Relaxed structures from a DFT study of the step MoO2Cl2 → MoO2Cl* + Cl* on bare InAs(110)

They can include metastable forms, forms that only their symmetry keeps from distorting, and reference structures, such as a clean host or a free molecule. Many lattices were held, and may come from another functional. Learned potentials proposed many of the starting structures, and made any amorphous part.

A slab (30 As, 2 Cl, 30 In, 1 Mo and 2 O atoms), relaxed in r2SCAN+rVV10 with the first 24 atoms held:
65
Lattice="12.9027 0 0 0 12.1648 0 0 0 22" pbc="T T F"
As 2.15 1.718 4.751
As 6.451 1.719 4.75
As 10.752 1.718 4.751
As 2.151 7.801 4.75
As 6.451 7.801 4.75
As 10.752 7.801 4.75
In 0 0.429 5.473
In 4.301 0.43 5.473
In 8.601 0.43 5.473
In 0 6.512 5.473
In 4.301 6.512 5.473
In 8.602 6.512 5.473
In 2.15 3.001 7.076
In 6.451 3 7.076
In 10.753 3.001 7.076
In 2.151 9.083 7.076
In 6.451 9.083 7.076
In 10.752 9.083 7.076
As 0 4.536 7.171
As 4.301 4.535 7.17
As 8.602 4.535 7.17
As 0 10.617 7.171
As 4.301 10.618 7.171
As 8.602 10.618 7.171
As 2.127 1.521 9.307
As 6.447 1.466 9.259
As 10.774 1.521 9.318
In 0.008 6.075 9.329
In 4.284 6.125 9.291
In 8.618 6.13 9.286
As 2.134 7.659 9.331
As 6.452 7.66 9.335
As 10.774 7.659 9.332
In 4.256 12.129 9.339
In 8.637 12.133 9.33
In 0.003 12.095 9.362
In 6.444 3.159 11.253
As 4.255 4.562 11.4
As 8.645 4.56 11.384
In 10.78 3.022 11.514
As 0.042 4.519 11.464
As 0.003 10.565 11.536
As 4.291 10.631 11.49
As 8.574 10.581 11.487
In 2.176 2.935 11.552
In 2.189 9.018 11.645
In 6.392 9.03 11.646
In 10.737 9.014 11.649
In 8.844 0.397 13.131
In 0.03 0.418 13.194
In 0.019 6.462 13.219
In 4.37 6.325 13.348
In 8.545 6.317 13.326
As 6.432 1.571 13.481
In 4.037 0.073 13.551
As 2.118 1.785 13.933
As 10.824 1.809 13.915
As 10.727 7.677 13.943
As 6.465 7.77 13.947
As 2.193 7.697 13.954
O 5.101 4.415 14.684
O 7.9 4.405 14.691
Mo 6.496 3.47 15.033
Cl 4.677 10.972 15.469
Cl 6.482 2.673 17.125

A slab (30 As, 2 Cl, 30 In, 1 Mo and 2 O atoms), relaxed in rev-vdW-DF2 with the first 24 atoms held:
65
Lattice="12.9027 0 0 0 12.1648 0 0 0 22" pbc="T T F"
As 2.15 1.718 4.751
As 6.451 1.719 4.75
As 10.752 1.718 4.751
As 2.151 7.801 4.75
As 6.451 7.801 4.75
As 10.752 7.801 4.75
In 0 0.429 5.473
In 4.301 0.43 5.473
In 8.601 0.43 5.473
In 0 6.512 5.473
In 4.301 6.512 5.473
In 8.602 6.512 5.473
In 2.15 3.001 7.076
In 6.451 3 7.076
In 10.753 3.001 7.076
In 2.151 9.083 7.076
In 6.451 9.083 7.076
In 10.752 9.083 7.076
As 0 4.536 7.171
As 4.301 4.535 7.17
As 8.602 4.535 7.17
As 0 10.617 7.171
As 4.301 10.618 7.171
As 8.602 10.618 7.171
As 6.445 1.469 9.283
In 4.278 6.114 9.328
In 8.62 6.118 9.322
As 2.126 1.542 9.351
As 10.78 1.537 9.354
In 0 6.064 9.369
As 2.126 7.672 9.372
As 6.45 7.668 9.373
As 10.773 7.674 9.373
In 0.005 12.089 9.398
In 4.25 12.121 9.375
In 8.642 12.129 9.369
In 6.435 3.142 11.32
As 0.039 4.529 11.54
As 4.244 4.578 11.481
As 8.642 4.565 11.456
As 8.565 10.575 11.547
In 2.171 2.921 11.646
In 10.777 3.002 11.597
As 0.002 10.575 11.607
As 4.284 10.631 11.555
In 2.18 8.999 11.729
In 6.38 9.001 11.73
In 10.735 9 11.731
In 8.855 0.38 13.244
In 0.028 0.422 13.314
In 0.013 6.461 13.347
In 8.538 6.323 13.429
In 4.362 6.334 13.468
As 6.417 1.553 13.575
In 4.019 0.054 13.66
As 2.124 1.814 14.076
As 10.819 1.845 14.05
As 2.186 7.734 14.097
As 10.717 7.713 14.076
As 6.462 7.804 14.091
O 5.085 4.385 14.811
O 7.911 4.367 14.8
Mo 6.493 3.434 15.156
Cl 4.655 10.876 15.557
Cl 6.495 2.594 17.243

A slab (30 As, 2 Cl, 30 In, 1 Mo and 2 O atoms), relaxed in PBEsol with the first 24 atoms held:
65
Lattice="12.9027 0 0 0 12.1648 0 0 0 22" pbc="T T F"
As 2.15 1.718 4.751
As 6.451 1.719 4.75
As 10.752 1.718 4.751
As 2.151 7.801 4.75
As 6.451 7.801 4.75
As 10.752 7.801 4.75
In 0 0.429 5.473
In 4.301 0.43 5.473
In 8.601 0.43 5.473
In 0 6.512 5.473
In 4.301 6.512 5.473
In 8.602 6.512 5.473
In 2.15 3.001 7.076
In 6.451 3 7.076
In 10.753 3.001 7.076
In 2.151 9.083 7.076
In 6.451 9.083 7.076
In 10.752 9.083 7.076
As 0 4.536 7.171
As 4.301 4.535 7.17
As 8.602 4.535 7.17
As 0 10.617 7.171
As 4.301 10.618 7.171
As 8.602 10.618 7.171
As 2.13 1.528 9.306
As 6.448 1.468 9.258
As 10.777 1.525 9.312
In 0.009 6.081 9.324
In 4.285 6.128 9.287
In 8.619 6.136 9.279
As 2.135 7.663 9.328
As 6.452 7.662 9.332
As 10.774 7.664 9.331
In 4.256 12.133 9.335
In 8.639 12.137 9.327
In 0.007 12.102 9.356
In 6.445 3.158 11.259
As 4.254 4.563 11.397
As 8.645 4.563 11.377
In 10.782 3.025 11.505
As 0.044 4.524 11.458
As 0.005 10.564 11.521
As 4.29 10.632 11.484
As 8.573 10.58 11.48
In 2.173 2.936 11.551
In 2.188 9.018 11.641
In 6.39 9.031 11.638
In 10.738 9.019 11.645
In 8.841 0.417 13.102
In 0.028 0.429 13.157
In 0.019 6.481 13.196
In 4.375 6.339 13.33
In 8.546 6.337 13.303
In 4.032 0.075 13.544
As 6.424 1.574 13.489
As 2.111 1.787 13.929
As 10.829 1.817 13.898
As 2.195 7.706 13.949
As 10.728 7.69 13.937
As 6.465 7.786 13.946
O 5.107 4.431 14.675
O 7.91 4.419 14.663
Mo 6.505 3.486 15.023
Cl 4.672 10.975 15.458
Cl 6.51 2.708 17.116
